Simulation summary

Calculations on an O atom (bonded to 1 In, 2 Ga and 1 Zn; to 1 In and 2 Ga without the defect; 3.03 Å from the defect) at an O vacancy holding two H (charge +2; as one H on metal and a hydroxyl; the missing O was bonded to 2 In and 1 Zn; nearest metals In at 1.9 Å, Zn at 2.3 Å, In at 2.6 Å, Ga at 2.9 Å and Ga at 3.3 Å) in amorphous In-Ga-Zn oxide (In:Ga:Zn = 3:2:1) with r²SCAN (remark: not checked against measurements; a learned potential made the glass; without the cell's charged background, about 0.2 eV higher per unit of positive charge; with the core hole its sign may differ) yield an initial-state contribution to the O 1s binding energy shift from the average over O atoms in the defect-free film of 0.55 eV and an initial-state O 1s core-level binding energy shift relative to the same atom in the defect-free structure of 0.10 eV.

Calculations on an O atom (bonded to 3 In and 1 Ga; 3.08 Å from the defect) at an O vacancy holding one H (charge -1; as H on metal; the missing O was bonded to 2 In and 2 Zn; nearest metals In at 2.1 Å, Zn at 2.2 Å, Zn at 2.3 Å, In at 2.4 Å and In at 2.8 Å) in amorphous In-Ga-Zn oxide (In:Ga:Zn = 4:2:3) with r²SCAN (remark: not checked against measurements; a learned potential made the glass; it may ionize in a larger cell; metals trap two of the electrons, and in HSE06 such forms are almost never as stable as charge +1; without the cell's charged background, about 0.2 eV higher per unit of positive charge; with the core hole its sign may differ) yield an initial-state contribution to the O 1s binding energy shift from the average over O atoms in the defect-free film of 0.43 eV and an initial-state O 1s core-level binding energy shift relative to the same atom in the defect-free structure of 0.07 eV.

With r²SCAN, we obtain for an O atom (bonded to 1 In and 3 Zn; 2.84 Å from the defect) at an O vacancy holding two H (charge 0; as two H on metals; the missing O was bonded to 1 In and 3 Zn; nearest metals Zn at 1.9 Å, Zn at 2.1 Å, Zn at 2.2 Å, In at 2.3 Å and Zn at 3.0 Å) in amorphous oxide of In and Zn in the atomic ratio 1:3 (remark: not checked against measurements; a learned potential made the glass; with the core hole its sign may differ) an initial-state contribution to the O 1s binding energy shift from the average over O atoms in the defect-free film of -0.30 eV and an initial-state O 1s core-level binding energy shift relative to the same atom in the defect-free structure of -0.13 eV.

Calculations on an O atom (bonded to 4 Zn; 3.56 Å from the defect) at interstitial H (charge -1; as a hydroxyl; nearest metals Zn at 2.6 Å, Zn at 2.6 Å, In at 2.7 Å, Ga at 2.8 Å and Ga at 3.1 Å) in underdense amorphous InGaZnO₄ of density 4.75 g/cm³ with r²SCAN (remark: not checked against measurements; a learned potential made the glass; metals trap two of the electrons, and in HSE06 such forms are almost never as stable as charge +1; without the cell's charged background, about 0.2 eV higher per unit of positive charge; with the core hole its sign may differ) yield an initial-state contribution to the O 1s binding energy shift from the average over O atoms in the defect-free film of -0.27 eV and an initial-state O 1s core-level binding energy shift relative to the same atom in the defect-free structure of -0.17 eV.

With r²SCAN, we obtain for an O atom (neighbours Ga at 1.80 Å (which has 4 O), Zn at 1.99 Å (4 O), In at 2.06 Å (4 O); 2.81 Å from the defect) at interstitial H (charge -1; as H on metal; nearest metals In at 1.8 Å, Ga at 2.7 Å, Ga at 2.7 Å, Zn at 2.8 Å and Zn at 2.9 Å) in amorphous InGaZnO_x (In/Ga/Zn molar ratio 1/3/2) (remark: not checked against measurements; a learned potential made the glass; usually not the lowest form at this charge; without the cell's charged background, about 0.2 eV higher per unit of positive charge; with the core hole its sign may differ) an initial-state contribution to the O 1s binding energy shift from the average over O atoms in the defect-free film of -0.49 eV and an initial-state O 1s core-level binding energy shift relative to the same atom in the defect-free structure of -0.44 eV.

With r²SCAN, we obtain for an O atom (bonded to 3 Ga; 3.15 Å from the defect) at an O vacancy (charge +2; the missing O was bonded to 3 Ga; nearest metals Ga at 2.1 Å, Ga at 2.4 Å, Ga at 3.0 Å, Ga at 3.2 Å and Ga at 3.5 Å) in Ga₂O₃ with an amorphous structure (remark: not checked against measurements; a learned potential made the glass; the structure isn't a minimum in HSE06; includes a lasting rearrangement of the glass; without the cell's charged background, about 0.2 eV higher per unit of positive charge; with the core hole its sign may differ) an initial-state contribution to the O 1s binding energy shift from the average over O atoms in the defect-free film of 0.34 eV and an initial-state O 1s core-level binding energy shift relative to the same atom in the defect-free structure of 0.15 eV.

With r²SCAN, we obtain for an O atom (bonded to 1 In, 1 Ga and 2 Zn; 2.81 Å from the defect) at an O vacancy holding two H (charge +2; as one H on metal and a hydroxyl; the missing O was bonded to 3 In and 1 Zn; nearest metals Zn at 1.9 Å, In at 2.0 Å, In at 2.3 Å, In at 2.9 Å and Zn at 3.7 Å) in amorphous InGaZnO_x (In/Ga/Zn molar ratio 1/1/2) (remark: not checked against measurements; a learned potential made the glass; without the cell's charged background, about 0.2 eV higher per unit of positive charge; with the core hole its sign may differ) an initial-state contribution to the O 1s binding energy shift from the average over O atoms in the defect-free film of 0.83 eV and an initial-state O 1s core-level binding energy shift relative to the same atom in the defect-free structure of 0.20 eV.

Calculations on an O atom (bonded to 2 In and 2 Zn; 1.86 Å from the defect) at interstitial H (charge +1; as a hydroxyl; nearest metals Zn at 2.5 Å, In at 2.5 Å, In at 2.7 Å, In at 2.7 Å and In at 2.8 Å) in amorphous In-Zn oxide (In:Zn = 1:2) with r²SCAN (remark: not checked against measurements; a learned potential made the glass; without the cell's charged background, about 0.2 eV higher per unit of positive charge; with the core hole its sign may differ) yield an initial-state contribution to the O 1s binding energy shift from the average over O atoms in the defect-free film of 0.45 eV and an initial-state O 1s core-level binding energy shift relative to the same atom in the defect-free structure of 0.33 eV.